DFT results

Mo2Sr3N6 in Imm2, no. 44 was studied in r2SCAN, where its upper bound to the double-well depth of the polar distortion equals 12.4 meV per atom and its energy difference ΔE (non-polar reference minus polar structure) equals 12.4 meV per atom.
BiZnSr2Sb in Cmc2_1, no. 36 was studied in r2SCAN+rVV10, where its upper bound to the double-well depth of the polar distortion equals 40.6 meV per atom and its energy difference ΔE (non-polar reference minus polar structure) equals 40.6 meV per atom.
Within r2SCAN+rVV10, Sn2Se3 in Cc, no. 9 is found to have an upper bound to the double-well depth of the polar distortion of -50.8 meV per atom and an energy difference ΔE (non-polar reference minus polar structure) of -50.8 meV per atom.
Within r2SCAN+rVV10, W3Te2Se4 in P3m1, no. 156 is found to have an upper bound to the double-well depth of the polar distortion of 44.9 meV per atom and an energy difference ΔE (non-polar reference minus polar structure) of 44.9 meV per atom.
Within r2SCAN+rVV10, AsTeS2 in P1, no. 1 is found to have an upper bound to the double-well depth of the polar distortion of 17.5 meV per atom and an energy difference ΔE (non-polar reference minus polar structure) of 17.5 meV per atom.
Within r2SCAN+rVV10, ordered Sn0.8Ge0.2Te in I4, no. 79 is found to have an upper bound to the double-well depth of the polar distortion of 5.3 meV per atom and an energy difference ΔE (non-polar reference minus polar structure) of 5.3 meV per atom.
Within r2SCAN+rVV10, SnSrS2 in Cm, no. 8 is found to have an upper bound to the double-well depth of the polar distortion of 20.8 meV per atom and an energy difference ΔE (non-polar reference minus polar structure) of 20.8 meV per atom.
Mg2TeS4 in Fdd2 was studied in r2SCAN, where its upper bound to the double-well depth of the polar distortion equals -18.6 meV per atom and its energy difference ΔE (non-polar reference minus polar structure) equals 108 meV per atom.
Within r2SCAN+rVV10, La2YAuTe5 in Cmc21 is found to have an upper bound to the double-well depth of the polar distortion of 46.4 meV per atom and an energy difference ΔE (non-polar reference minus polar structure) of 46.4 meV per atom.